Relaxed structures from a DFT study of CCHCO adsorbed on Pt(111)

They can include metastable forms and reference structures, such as a clean host or a free molecule. Learned potentials proposed many of the starting structures, and made any amorphous part.

A slab (C3HOPt76), relaxed in rev-vdW-DF2 with the first 38 atoms held:
81
Lattice="12.1874 0 0 -6.0937 10.5546 0 0 0 22.5" pbc="T T F"
Pt 0 0 6
Pt 4.811 0.555 6
Pt 9.622 1.111 6
Pt 2.245 1.667 6
Pt 7.056 2.222 6
Pt -0.321 2.777 6
Pt 4.49 3.333 6
Pt 9.301 3.889 6
Pt 1.924 4.444 6
Pt 6.735 5 6
Pt -0.641 5.555 6
Pt 4.169 6.111 6
Pt -3.207 6.666 6
Pt 1.604 7.222 6
Pt 6.414 7.777 6
Pt -0.962 8.333 6
Pt 3.849 8.888 6
Pt -3.528 9.444 6
Pt 1.283 9.999 6
Pt 3.207 0.37 8.283
Pt 8.018 0.926 8.283
Pt 0.641 1.481 8.283
Pt 5.452 2.037 8.283
Pt 10.263 2.592 8.283
Pt 2.886 3.148 8.283
Pt 7.697 3.703 8.283
Pt 0.321 4.259 8.283
Pt 5.132 4.814 8.283
Pt -2.245 5.37 8.283
Pt 2.566 5.925 8.283
Pt 7.377 6.481 8.283
Pt 0 7.036 8.283
Pt 4.811 7.592 8.283
Pt -2.566 8.147 8.283
Pt 2.245 8.703 8.283
Pt -5.132 9.258 8.283
Pt -0.321 9.814 8.283
Pt 4.49 10.369 8.283
Pt 1.613 0.205 10.531
Pt 6.419 0.747 10.537
Pt 11.244 1.324 10.537
Pt 3.862 1.859 10.542
Pt 8.665 2.422 10.535
Pt -1.282 4.086 10.544
Pt -1.605 6.837 10.535
Pt -4.168 7.964 10.533
Pt 0.648 8.514 10.522
Pt 5.462 9.087 10.54
Pt -1.92 9.626 10.529
Pt 2.893 10.201 10.53
Pt 1.31 3.004 10.585
Pt 6.102 3.533 10.562
Pt 3.543 4.629 10.584
Pt 8.304 5.186 10.589
Pt 0.993 5.728 10.584
Pt 5.778 6.289 10.577
Pt 3.232 7.414 10.569
Pt 0.019 0.058 12.832
Pt 4.826 0.509 12.828
Pt 9.656 1.172 12.834
Pt 2.259 1.656 12.832
Pt 7.119 2.194 12.825
Pt -0.281 2.818 12.847
Pt 9.338 3.913 12.846
Pt -0.628 5.579 12.846
Pt -3.201 6.687 12.841
Pt 1.547 7.304 12.838
Pt 6.442 7.845 12.82
Pt -0.965 8.331 12.822
Pt 3.855 9.021 12.839
Pt -3.515 9.454 12.826
Pt 1.293 10.025 12.835
Pt 4.522 3.201 12.862
Pt 4.076 6.329 12.865
Pt 6.803 5.022 13.028
Pt 1.979 4.468 13.05
C 5.051 4.773 13.92
C 4.146 5.398 14.827
C 2.754 4.817 14.911
H 4.469 6.02 15.669
O 2.107 4.661 15.906

A slab (C3HOPt76), relaxed in rev-vdW-DF2 with the first 38 atoms held:
81
Lattice="12.1874 0 0 -6.0937 10.5546 0 0 0 22.5" pbc="T T F"
Pt 0 0 6
Pt 4.811 0.555 6
Pt 9.622 1.111 6
Pt 2.245 1.667 6
Pt 7.056 2.222 6
Pt -0.321 2.777 6
Pt 4.49 3.333 6
Pt 9.301 3.889 6
Pt 1.924 4.444 6
Pt 6.735 5 6
Pt -0.641 5.555 6
Pt 4.169 6.111 6
Pt -3.207 6.666 6
Pt 1.604 7.222 6
Pt 6.414 7.777 6
Pt -0.962 8.333 6
Pt 3.849 8.888 6
Pt -3.528 9.444 6
Pt 1.283 9.999 6
Pt 3.207 0.37 8.283
Pt 8.018 0.926 8.283
Pt 0.641 1.481 8.283
Pt 5.452 2.037 8.283
Pt 10.263 2.592 8.283
Pt 2.886 3.148 8.283
Pt 7.697 3.703 8.283
Pt 0.321 4.259 8.283
Pt 5.132 4.814 8.283
Pt -2.245 5.37 8.283
Pt 2.566 5.925 8.283
Pt 7.377 6.481 8.283
Pt 0 7.036 8.283
Pt 4.811 7.592 8.283
Pt -2.566 8.147 8.283
Pt 2.245 8.703 8.283
Pt -5.132 9.258 8.283
Pt -0.321 9.814 8.283
Pt 4.49 10.369 8.283
Pt 1.586 0.212 10.54
Pt 6.413 0.732 10.527
Pt 11.226 1.304 10.539
Pt 3.842 1.863 10.539
Pt 8.664 2.389 10.539
Pt 6.092 3.516 10.535
Pt -1.281 4.073 10.534
Pt 8.341 5.181 10.532
Pt 5.777 6.293 10.536
Pt -1.609 6.855 10.538
Pt -4.179 7.975 10.527
Pt -1.937 9.64 10.528
Pt 1.298 3.01 10.592
Pt 3.52 4.639 10.576
Pt 0.971 5.732 10.568
Pt 3.211 7.406 10.576
Pt 0.634 8.493 10.57
Pt 5.425 9.076 10.575
Pt 2.893 10.152 10.581
Pt 12.174 0.021 12.841
Pt 4.784 0.586 12.837
Pt 9.621 1.109 12.84
Pt 2.241 1.698 12.845
Pt 7.066 2.236 12.829
Pt -0.324 2.791 12.834
Pt 4.516 3.317 12.839
Pt 9.308 3.89 12.825
Pt 6.79 4.985 12.837
Pt -0.702 5.561 12.818
Pt -3.221 6.683 12.831
Pt 6.462 7.798 12.822
Pt -1.059 8.4 12.837
Pt -3.562 9.489 12.828
Pt 1.236 10.077 12.839
Pt 4.282 6.048 12.863
Pt 1.431 7.315 12.869
Pt 1.929 4.472 13.06
Pt 3.847 8.909 13.066
C 3.215 7.255 13.972
C 1.975 5.301 14.921
C 2.195 6.789 14.857
H 1.82 7.38 15.7
O 1.749 4.664 15.91
